DFT results

We ran r2SCAN on Ti₂WGe₂ in P4/mbm and found that its cell volume per atom is 15.5 A^3/atom.
We ran r2SCAN on BaPdPtGa₅ in Imm2 and found that its minimum Pd–Ga interatomic distance is 2.38 Å, its minimum Pt–Ga interatomic distance is 2.41 Å and its minimum Ba–Ga interatomic distance is 3.46 Å.